DFT (LDA) predicts that MoW₃ (Immm) has a density of states within about 0.2 eV of the Fermi level of 0.496 states/eV per atom and a mean Fermi velocity of 7.484 10⁵ m/s.

N12 gives Ti3Pd5 (P4/mmm) a density of states within about 0.2 eV of the Fermi level of 0.761 states/eV per atom.

DFT-r2SCAN predicts that YCo₂B₂ (Fddd) has a density of states within about 0.2 eV of the Fermi level of 0.419 states/eV per atom.

SCAN gives Sr₂MgZn (P4/mmm) (shear strain of +3.38% between the [100] and [001] directions) a density of states within about 0.2 eV of the Fermi level of 0.748 states/eV per atom, a mean Fermi velocity of 4.407 10⁵ m/s, an energy relative to the unstrained cell of 3.234 meV/atom and a shear stress of 0.877 GPa.

DFT-HSE06 gives YAg₂Al₃ (P6/mmm) a density of states within about 0.2 eV of the Fermi level of 0.235 states/eV per atom, a shear modulus (Hill average) of 60.86 GPa, a Young's modulus (Hill average) of 149.6 GPa, an elastic constant C11 of 167.0 GPa, an elastic constant C12 of 51.55 GPa and an elastic constant C13 of 50.37 GPa.

rVV10 gives Ta₃N (P6̄m2) a density of states within about 0.2 eV of the Fermi level of 0.745 states/eV per atom and a mean Fermi velocity of 3.801 10⁵ m/s.

DFT-r2SCAN gives Mg4PdCu (I422) (remark: doubtful) a density of states within about 0.2 eV of the Fermi level of 0.428 states/eV per atom.

DFT-r2SCAN predicts that SrGa2B2N (I4/mmm) has a density of states within about 0.2 eV of the Fermi level of 0.190 states/eV per atom, a Drude plasma energy (mean over directions) of 5.705 eV, a Drude plasma energy (in the basal plane) of 5.677 eV, a Drude plasma energy (along c) of 5.761 eV, a resistivity times mean free path, ρλ (mean over directions) of 14.56 10⁻¹⁶ Ω m² and a resistivity times mean free path, ρλ (in the basal plane) of 15.57 10⁻¹⁶ Ω m².

HISS predicts that LaZnGa (P4/nmm) has a density of states within about 0.2 eV of the Fermi level of 0.553 states/eV per atom.

rev-vdW-DF2 gives Ag₃Al (I4/mmm) a density of states within about 0.2 eV of the Fermi level of 0.310 states/eV per atom and a mean Fermi velocity of 11.42 10⁵ m/s.

DFT-HSE06 gives GaP (I4mm) a density of states within about 0.2 eV of the Fermi level of 0.300 states/eV per atom and a mean Fermi velocity of 9.293 10⁵ m/s.

DFT-r2SCAN gives MgCdPt₂In₂ (P4̄m2) (+2% biaxial strain in (001), no Poisson relaxation) a density of states within about 0.2 eV of the Fermi level of 0.407 states/eV per atom and a mean in-plane stress, positive in tension of 3.737 GPa.

WC predicts that Ag2Sb (Fm-3m) has a density of states within about 0.2 eV of the Fermi level of 0.387 states/eV per atom and a mean Fermi velocity of 8.941 10⁵ m/s.

DFT-HSE06 gives Zr₄InN₂S (P6̄m2) a density of states within about 0.2 eV of the Fermi level of 0.342 states/eV per atom.

MS2 predicts that Cd₄SeTe₃ (P4/mmm) has a density of states within about 0.2 eV of the Fermi level of 0.372 states/eV per atom.

DFT-r2SCAN gives TiRu₂AgAl₂ (Cmmm) (keeping the TiRu₂RhAl₂ lattice) a density of states within about 0.2 eV of the Fermi level of 0.527 states/eV per atom, a Drude plasma energy (mean over directions) of 4.442 eV and a resistivity times mean free path, ρλ (mean over directions) of 11.51 10⁻¹⁶ Ω m².

MVS gives RuNi2Zn3 (P4/mmm) a density of states within about 0.2 eV of the Fermi level of 0.771 states/eV per atom.

DFT-PBEsol predicts that Nb3Mo3Al2 (Pmm2) has a density of states within about 0.2 eV of the Fermi level of 0.924 states/eV per atom, a shear modulus (Hill average) of 94.17 GPa, a Young's modulus (Hill average) of 244.8 GPa, a Poisson's ratio (Hill average) of 0.300, a longitudinal speed of sound in a polycrystal of 6.377 km/s and a transverse speed of sound in a polycrystal of 3.409 km/s.

vdW-DF gives Zr₂RuVN₄ (P3m1) a density of states within about 0.2 eV of the Fermi level of 0.578 states/eV per atom.

DFT-PBEsol predicts that Ba₂AgCuAs₂ (P6̄m2) has a density of states within about 0.2 eV of the Fermi level of 0.083 states/eV per atom.

MS1 gives BaAgGa₃ (I4mm) a density of states within about 0.2 eV of the Fermi level of 0.412 states/eV per atom.

WC predicts that CsCl-type NiAl (-1% [110] uniaxial strain) has a density of states within about 0.2 eV of the Fermi level of 0.413 states/eV per atom and a mean Fermi velocity of 7.005 10⁵ m/s.

AM05 gives Sn3Si2 (I41/amd) a density of states within about 0.2 eV of the Fermi level of 0.090 states/eV per atom.

DFT-r2SCAN predicts that CeFeGe3 (I4mm) (+2% uniaxial strain along [001], other dimensions held) (remark: doubtful: the average over energy may be far from the value at the Fermi level itself, and can even change the other way) has a density of states within about 0.2 eV of the Fermi level of 0.895 states/eV per atom.

r²SCAN+SOC gives MnP-type PtGe (Pnma) (biaxially strained by -0.75% in the (100) plane) a density of states within about 0.2 eV of the Fermi level of 0.235 states/eV per atom, an energy relative to the unstrained cell of 1.152 meV/atom and a mean in-plane stress, positive in tension of -1.550 GPa.

MN12-SX predicts that 1T-NbSe₂ (P = 8 GPa) has a density of states within about 0.2 eV of the Fermi level of 0.403 states/eV per atom and a mean Fermi velocity of 6.598 10⁵ m/s.

DFT-PBEsol predicts that Au₂Zn (Cmc2₁) (keeping the Au₂Al lattice) has a density of states within about 0.2 eV of the Fermi level of 0.319 states/eV per atom, a Drude plasma energy (mean over directions) of 7.574 eV and a resistivity times mean free path, ρλ (mean over directions) of 9.345 10⁻¹⁶ Ω m².

DFT-HSE06 gives Ta₂Zr₂MoP₅ (P6̄m2) a density of states within about 0.2 eV of the Fermi level of 0.510 states/eV per atom.

DFT-r2SCAN predicts that Hf4AsN2S (P-6m2) has a density of states within about 0.2 eV of the Fermi level of 0.358 states/eV per atom.

DFT-r2SCAN predicts that TaHfSi₂P₂ (P4mm) (keeping the TaNbSi₂P₂ lattice) has a density of states within about 0.2 eV of the Fermi level of 0.196 states/eV per atom, a Drude plasma energy (mean over directions) of 4.140 eV, a Drude plasma energy (in the basal plane) of 4.807 eV, a Drude plasma energy (along c) of 2.282 eV, a resistivity times mean free path, ρλ (mean over directions) of 21.33 10⁻¹⁶ Ω m² and a resistivity times mean free path, ρλ (in the basal plane) of 16.38 10⁻¹⁶ Ω m².

DFT-PBEsol predicts that Hf2TaNi (P4/mmm) has a density of states within about 0.2 eV of the Fermi level of 0.782 states/eV per atom, a mean Fermi velocity of 3.648 10⁵ m/s, a shear modulus (Hill average) of 47.25 GPa, a Young's modulus (Hill average) of 129.0 GPa, an elastic constant C11 of 242.3 GPa and an elastic constant C12 of 94.73 GPa.

DFT-r2SCAN gives In₂Al₂NSb₃ (P3m1) a density of states within about 0.2 eV of the Fermi level of 0.132 states/eV per atom.